We ran Stillinger-Weber (force field) on triclinic Cd2Zn4Se3S3 (space group P1, no. 1) and found that its polycrystalline shear modulus in the Voigt-Reuss-Hill approximation is 35.44 GPa, its Hill Young's modulus EH is 91.75 GPa, its Poisson's ratio νH in the Hill approximation is 0.295, its speed of sound (longitudinal, polycrystalline) is 4.957 km s⁻¹, its polycrystalline transverse sound velocity is 2.675 km s⁻¹ and its Debye temperature derived from elastic moduli is 313.1 K.